Computed values

| Formula | Symmetry | Method | Remark | Result |
|---|---|---|---|---|
| Co2HCl3 | P6322 | r²SCAN+U | - | max. atomic moment 2.18 Bohr magnetons; magnetization 0.00 T; magnetic energy difference ΔE = E_other − EFM (lowest-energy other order) -83 meV per magnetic atom |
| Ce2AlCrO6 | Fm-3m | r2SCAN meta-GGA | - | max. atomic moment 2.30 Bohr magnetons; magnetization 0.11 T; magnetic energy difference ΔE = E_other − EFM (lowest-energy other order) -21 meV per magnetic atom |
| Pb2TiTcO6 | Pnc2 | r2SCAN meta-GGA | - | max. atomic moment 1.49 Bohr magnetons; magnetization 0.00 T; magnetic energy difference ΔE = E_other − EFM (lowest-energy other order) -299 meV per magnetic atom |
| CoFeF6 | No. 123 | r²SCAN+U | - | max. atomic moment 4.06 Bohr magnetons; magnetization 0.00 T; magnetic energy difference ΔE = E_other − EFM (lowest-energy other order) -209 meV per magnetic atom |
| SrAcCo2O6 | P4/mmm | r2SCAN meta-GGA | - | max. atomic moment 2.60 Bohr magnetons; magnetization 0.52 T; unsigned degree of spin polarisation at EF 46 %; magnetic energy difference ΔE = E_other − EFM (lowest-energy other order) 8 meV per magnetic atom |
| Tl6Ni5O2(PO4)4 | P-1 | r²SCAN+U | the magnetic order is undecided | max. atomic moment 1.72 Bohr magnetons; magnetization 0.05 T; magnetic energy difference ΔE = E_other − EFM (lowest-energy other order) -3 meV per magnetic atom |
| perovskite SrVO3 | - | r2SCAN meta-GGA | - | max. atomic moment 0.82 Bohr magnetons; magnetization 0.21 T; unsigned degree of spin polarisation at EF 99 %; magnetic energy difference ΔE = E_other − EFM (lowest-energy other order) 4.2 meV per magnetic atom |
| LaMn2Ir4Si2 | No. 139 | r2SCAN meta-GGA | - | max. atomic moment 3.77 Bohr magnetons; magnetization 0.00 T; unsigned degree of spin polarisation at EF 0.0 %; magnetic energy difference ΔE = E_other − EFM (lowest-energy other order) -89.6 meV per magnetic atom |